Calculated properties

Nb5MoCo4 (space group No. 123) / DFT-PBEsol / mean atomic volume 14.3 Å³ per atom